Calculated properties

With hybrid DFT (HSE06), we obtain for Cd3ZnS2Te2 (space group Pmm2) a calculated largest spacing between adjacent energy levels near the Fermi level of 1.387 eV and a calculated ε(lowest unoccupied) − ε(highest occupied) of 1.387 eV.